am-InGaZnO4, H atom (of a hydroxyl; nearest O at 0.994 and 1.67 Å; its O has Zn at 1.94 Å (which has 4 O), Ga at 1.94 Å (5 O)) at interstitial H (charge -1; as a hydroxyl; nearest metals Zn at 2.4 Å, Ga at 2.5 Å, Ga at 2.7 Å, Zn at 2.9 Å and Zn at 2.9 Å) / LAK on r²SCAN geometries (remark: such values missed their lab check, which had only other elements; a learned potential made the glass; it may ionize in a larger cell; metals trap two of the electrons, and in HSE06 such forms are almost never as stable as charge +1) / quadrupole coupling C_Q of ²H 0.205 MHz / field-gradient asymmetry η 0.11
a-InGaZnO (In:Ga:Zn = 1:4:1), H atom (neighbours Ga at 1.57 Å (which has 3 O), Zn at 1.77 Å (4 O); nearest O at 2.30 and 2.52 Å; H at 2.03 Å) at an O vacancy holding two H (charge 0; as two H on metals; the missing O was bonded to 3 Ga; nearest metals Ga at 1.8 Å, Ga at 2.0 Å, Ga at 2.4 Å, Ga at 2.8 Å and Zn at 3.2 Å) / LAK on r²SCAN geometries (remark: such values missed their lab check, which had only other elements; a learned potential made the glass) / quadrupole coupling C_Q of ²H 0.100 MHz / field-gradient asymmetry η 0.12
amorphous In-Zn oxide (In:Zn = 1:2), H atom (neighbours In at 1.79 Å (which has 4 O), In at 2.16 Å (5 O), In at 2.44 Å (3 O); nearest O at 2.60 and 2.72 Å) at an O vacancy holding one H (charge -1; as H on metal; the missing O was bonded to 4 In; nearest metals In at 1.9 Å, In at 2.2 Å, In at 2.3 Å, In at 2.7 Å and Zn at 2.9 Å) / LAK on r²SCAN geometries (remark: such values missed their lab check, which had only other elements; a learned potential made the glass; it may ionize in a larger cell; metals trap two of the electrons, and in HSE06 such forms are almost never as stable as charge +1) / quadrupole coupling C_Q of ²H 0.062 MHz / field-gradient asymmetry η 0.18
a-InGaZnO (In:Ga:Zn = 1:3:6), H atom (neighbours Zn at 1.67 Å (which has 3 O), Zn at 1.74 Å (3 O); nearest O at 2.83 and 2.88 Å) at an O vacancy holding one H (charge +1; as H on metal; the missing O was bonded to 1 Ga and 3 Zn; nearest metals Zn at 1.8 Å, Zn at 1.9 Å, Zn at 2.3 Å, Ga at 2.8 Å and Zn at 3.3 Å) / LAK on r²SCAN geometries (remark: such values missed their lab check, which had only other elements; a learned potential made the glass) / quadrupole coupling C_Q of ²H 0.049 MHz / field-gradient asymmetry η 0.69
amorphous In-Ga-Zn oxide (In:Ga:Zn = 1:2:1), H atom (of a hydroxyl; nearest O at 0.964 and 2.61 Å; its O has Zn at 1.92 Å (which has 4 O), Zn at 1.99 Å (5 O)) at interstitial H (charge +1; as a hydroxyl; nearest metals Zn at 2.4 Å, Zn at 2.5 Å, Zn at 2.7 Å, Ga at 3.1 Å and Ga at 3.1 Å) / LAK on r²SCAN geometries (remark: such values missed their lab check, which had only other elements; a learned potential made the glass) / quadrupole coupling C_Q of ²H 0.311 MHz / field-gradient asymmetry η 0.08
amorphous Ga2O3, H atom (of a hydroxyl; nearest O at 1.019 and 1.59 Å; its O has Ga at 1.83 Å (which has 4 O), Ga at 1.93 Å (5 O)) at interstitial H (charge -1; as a hydroxyl; nearest metals Ga at 2.2 Å, Ga at 2.7 Å, Ga at 3.0 Å, Ga at 3.2 Å and Ga at 3.3 Å) / LAK on r²SCAN geometries (remark: such values missed their lab check, which had only other elements; a learned potential made the glass; metals trap two of the electrons, and in HSE06 such forms are almost never as stable as charge +1; includes a lasting rearrangement of the glass) / quadrupole coupling C_Q of ²H 0.162 MHz / field-gradient asymmetry η 0.11
amorphous In-Ga-Zn oxide (In:Ga:Zn = 1:3:2), H atom (of a hydroxyl; nearest O at 0.970 and 2.72 Å; its O has Ga at 1.89 Å (which has 4 O), Zn at 2.10 Å (4 O)) at interstitial H (charge +1; as a hydroxyl; nearest metals Ga at 2.3 Å, Zn at 2.4 Å, Ga at 3.3 Å, Zn at 3.3 Å and Zn at 3.4 Å) / HSE06 on r²SCAN geometries (remark: such values missed their lab check, which had only other elements; a learned potential made the glass) / quadrupole coupling C_Q of ²H 0.292 MHz / field-gradient asymmetry η 0.09
a-InGaZnO (In:Ga:Zn = 4:2:3), H atom (neighbours Ga at 1.59 Å (which has 3 O); nearest O at 2.42 and 2.50 Å) at an O vacancy holding two H (charge +2; as one H on metal and a hydroxyl; the missing O was bonded to 2 In and 2 Ga; nearest metals Ga at 1.8 Å, Ga at 2.2 Å, In at 2.4 Å, In at 2.5 Å and Zn at 3.5 Å) / r2SCAN (remark: such values missed their lab check, which had only other elements; a learned potential made the glass) / quadrupole coupling C_Q of ²H 0.067 MHz / field-gradient asymmetry η 0.05
a-GaZnO (Ga:Zn = 2:1), H atom (of a hydroxyl; nearest O at 0.985 and 1.81 Å; its O has Ga at 1.92 Å (which has 4 O), Zn at 2.01 Å (4 O), Zn at 2.18 Å (4 O)) at interstitial H (charge +1; as a hydroxyl; nearest metals Ga at 2.4 Å, Zn at 2.5 Å, Ga at 2.7 Å, Ga at 2.8 Å and Zn at 2.8 Å) / r2SCAN (remark: such values missed their lab check, which had only other elements; a learned potential made the glass) / quadrupole coupling C_Q of ²H 0.233 MHz / field-gradient asymmetry η 0.06
amorphous In-Ga oxide (In:Ga = 1:1), H atom (of a hydroxyl; nearest O at 0.985 and 1.85 Å; its O has In at 2.13 Å (which has 6 O), In at 2.16 Å (5 O), Ga at 2.28 Å (6 O)) at interstitial H (charge +1; as a hydroxyl; nearest metals In at 2.6 Å, Ga at 2.8 Å, In at 2.8 Å, Ga at 3.0 Å and Ga at 3.0 Å) / LAK on r²SCAN geometries (remark: such values missed their lab check, which had only other elements; a learned potential made the glass) / quadrupole coupling C_Q of ²H 0.230 MHz / field-gradient asymmetry η 0.03
amorphous In-Ga-Zn oxide (In:Ga:Zn = 2:1:2), H atom (of a hydroxyl; nearest O at 0.981 and 1.81 Å; its O has Zn at 2.01 Å (which has 5 O), In at 2.25 Å (4 O)) at interstitial H (charge -1; as a hydroxyl; nearest metals Zn at 2.4 Å, Zn at 2.4 Å, Zn at 2.6 Å, In at 2.9 Å and In at 3.0 Å) / r2SCAN (remark: such values missed their lab check, which had only other elements; a learned potential made the glass; it may ionize in a larger cell; metals trap two of the electrons, and in HSE06 such forms are almost never as stable as charge +1; includes a lasting rearrangement of the glass) / quadrupole coupling C_Q of ²H 0.244 MHz / field-gradient asymmetry η 0.08
a-InGaZnO (In:Ga:Zn = 2:1:1), H atom (neighbours In at 1.79 Å (which has 4 O), In at 2.02 Å (5 O); nearest O at 2.39 and 2.69 Å) at an O vacancy holding two H (charge 0; as two H on metals; the missing O was bonded to 4 In; nearest metals In at 1.9 Å, In at 2.4 Å, In at 2.6 Å, In at 3.5 Å and In at 3.6 Å) / LAK on r²SCAN geometries (remark: such values missed their lab check, which had only other elements; a learned potential made the glass; includes a lasting rearrangement of the glass) / quadrupole coupling C_Q of ²H 0.048 MHz / field-gradient asymmetry η 0.62
amorphous In-Ga-Zn oxide (In:Ga:Zn = 3:1:2), H atom (of a hydroxyl; nearest O at 0.999 and 1.68 Å; its O has In at 2.20 Å (which has 6 O), In at 2.23 Å (6 O), In at 2.27 Å (5 O)) at interstitial H (charge +1; as a hydroxyl; nearest metals In at 2.6 Å, In at 2.6 Å, In at 2.7 Å, Ga at 2.8 Å and Ga at 2.9 Å) / LAK on r²SCAN geometries (remark: such values missed their lab check, which had only other elements; a learned potential made the glass) / quadrupole coupling C_Q of ²H 0.191 MHz / field-gradient asymmetry η 0.07
a-InGaO (In:Ga = 1:5), H atom (of a hydroxyl; nearest O at 0.973 and 2.00 Å; its O has Ga at 1.88 Å (which has 4 O), In at 2.14 Å (6 O)) at interstitial H (charge +1; as a hydroxyl; nearest metals Ga at 2.4 Å, Ga at 2.6 Å, In at 2.7 Å, Ga at 2.9 Å and Ga at 3.6 Å) / r2SCAN (remark: such values missed their lab check, which had only other elements; a learned potential made the glass) / quadrupole coupling C_Q of ²H 0.269 MHz / field-gradient asymmetry η 0.06
a-InZnO (In:Zn = 1:3), H atom (neighbours Zn at 1.68 Å (which has 3 O), Zn at 1.72 Å (3 O); nearest O at 2.74 and 2.90 Å) at an O vacancy holding one H (charge +1; as H on metal; the missing O was bonded to 1 In and 3 Zn; nearest metals Zn at 2.0 Å, Zn at 2.0 Å, In at 2.4 Å, Zn at 2.4 Å and Zn at 3.2 Å) / r2SCAN (remark: such values missed their lab check, which had only other elements; a learned potential made the glass) / quadrupole coupling C_Q of ²H 0.049 MHz / field-gradient asymmetry η 0.60
a-GaZnO (Ga:Zn = 1:1), H atom (neighbours Zn at 1.61 Å (which has 3 O), Ga at 2.03 Å (4 O); nearest O at 2.52 and 2.59 Å) at an O vacancy holding one H (charge +1; as H on metal; the missing O was bonded to 2 Ga and 1 Zn; nearest metals Zn at 1.9 Å, Ga at 2.1 Å, Ga at 2.2 Å, Ga at 3.2 Å and Zn at 3.2 Å) / HSE06 on r²SCAN geometries (remark: such values missed their lab check, which had only other elements; a learned potential made the glass) / quadrupole coupling C_Q of ²H 0.070 MHz / field-gradient asymmetry η 0.03
a-InGaZnO (In:Ga:Zn = 4:1:1), H atom (of a hydroxyl; nearest O at 0.974 and 1.97 Å; its O has Zn at 1.92 Å (which has 5 O), In at 2.26 Å (5 O)) at interstitial H (charge -1; as a hydroxyl; nearest metals Zn at 2.5 Å, In at 2.8 Å, In at 2.8 Å, Ga at 3.0 Å and Ga at 3.1 Å) / HSE06 on r²SCAN geometries (remark: such values missed their lab check, which had only other elements; a learned potential made the glass; it may ionize in a larger cell; metals trap two of the electrons, and in HSE06 such forms are almost never as stable as charge +1) / quadrupole coupling C_Q of ²H 0.271 MHz / field-gradient asymmetry η 0.04
am-In2O3, H atom (neighbours In at 1.82 Å (which has 4 O), In at 1.86 Å (5 O); nearest O at 2.43 and 2.60 Å) at interstitial H (charge -1; as H on metal; nearest metals In at 1.8 Å, In at 1.9 Å, In at 3.2 Å, In at 3.3 Å and In at 3.4 Å) / LAK on r²SCAN geometries (remark: such values missed their lab check, which had only other elements; a learned potential made the glass; usually not the lowest form at this charge; includes a lasting rearrangement of the glass) / quadrupole coupling C_Q of ²H 0.087 MHz / field-gradient asymmetry η 0.09
a-InGaZnO (In:Ga:Zn = 5:1:6), H atom (of a hydroxyl; nearest O at 0.973 and 2.27 Å; its O has Zn at 2.10 Å (which has 4 O), In at 2.25 Å (6 O), In at 2.32 Å (6 O)) at interstitial H (charge +1; as a hydroxyl; nearest metals Zn at 2.3 Å, Zn at 2.5 Å, In at 2.5 Å, In at 2.7 Å and In at 2.9 Å) / LAK on r²SCAN geometries (remark: such values missed their lab check, which had only other elements; a learned potential made the glass) / quadrupole coupling C_Q of ²H 0.276 MHz / field-gradient asymmetry η 0.04
amorphous In-Ga oxide (In:Ga = 1:2), H atom (neighbours In at 1.85 Å (which has 4 O), Ga at 1.87 Å (5 O); nearest O at 2.51 and 2.56 Å) at an O vacancy holding one H (charge +1; as H on metal; the missing O was bonded to 2 In and 2 Ga; nearest metals Ga at 1.8 Å, Ga at 2.2 Å, In at 2.3 Å, In at 2.7 Å and Ga at 3.5 Å) / r2SCAN (remark: such values missed their lab check, which had only other elements; a learned potential made the glass; includes a lasting rearrangement of the glass) / quadrupole coupling C_Q of ²H 0.055 MHz / field-gradient asymmetry η 0.32
a-InGaZnO (In:Ga:Zn = 1:1:2), H atom (of a hydroxyl; nearest O at 0.988 and 1.74 Å; its O has Zn at 1.92 Å (which has 4 O), Zn at 2.01 Å (4 O), In at 2.45 Å (6 O)) at interstitial H (charge +1; as a hydroxyl; nearest metals Zn at 2.3 Å, Zn at 2.5 Å, Ga at 2.5 Å, In at 2.9 Å and Ga at 3.0 Å) / HSE06 on r²SCAN geometries (remark: such values missed their lab check, which had only other elements; a learned potential made the glass) / quadrupole coupling C_Q of ²H 0.225 MHz / field-gradient asymmetry η 0.03
a-InZnO (In:Zn = 1:1), H atom (neighbours In at 1.87 Å (which has 4 O), In at 2.08 Å (5 O), In at 2.43 Å (5 O); nearest O at 2.54 and 2.55 Å) at an O vacancy holding one H (charge +1; as H on metal; the missing O was bonded to 4 In; nearest metals In at 2.1 Å, In at 2.2 Å, In at 2.2 Å, In at 2.4 Å and Zn at 3.5 Å) / LAK on r²SCAN geometries (remark: such values missed their lab check, which had only other elements; a learned potential made the glass) / quadrupole coupling C_Q of ²H 0.039 MHz / field-gradient asymmetry η 0.13
a-InGaZnO (In:Ga:Zn = 2:2:1), H atom (of a hydroxyl; nearest O at 0.980 and 2.03 Å; its O has Ga at 1.93 Å (which has 4 O), Zn at 2.05 Å (4 O), In at 2.24 Å (6 O)) at interstitial H (charge +1; as a hydroxyl; nearest metals Ga at 2.4 Å, Zn at 2.6 Å, In at 2.7 Å, Ga at 2.8 Å and In at 2.9 Å) / r2SCAN (remark: such values missed their lab check, which had only other elements; a learned potential made the glass) / quadrupole coupling C_Q of ²H 0.250 MHz / field-gradient asymmetry η 0.02
a-InGaZnO (In:Ga:Zn = 10:1:1), H atom (neighbours In at 1.89 Å (which has 4 O), In at 1.93 Å (5 O); nearest O at 2.55 and 2.57 Å; H at 2.07 Å) at an O vacancy holding two H (charge 0; as two H on metals; the missing O was bonded to 2 In, 1 Ga and 1 Zn; nearest metals Ga at 2.2 Å, Zn at 2.2 Å, In at 2.2 Å, In at 2.3 Å and In at 3.6 Å) / LAK on r²SCAN geometries (remark: such values missed their lab check, which had only other elements; a learned potential made the glass) / quadrupole coupling C_Q of ²H 0.042 MHz / field-gradient asymmetry η 0.64
a-InZnO (In:Zn = 2:1), H atom (neighbours In at 1.81 Å (which has 4 O), In at 2.12 Å (4 O); nearest O at 2.76 and 2.78 Å) at an O vacancy holding one H (charge +1; as H on metal; the missing O was bonded to 3 In; nearest metals In at 1.8 Å, In at 2.1 Å, In at 3.5 Å, In at 3.6 Å and In at 3.6 Å) / r2SCAN (remark: such values missed their lab check, which had only other elements; a learned potential made the glass; includes a lasting rearrangement of the glass) / quadrupole coupling C_Q of ²H 0.065 MHz / field-gradient asymmetry η 0.04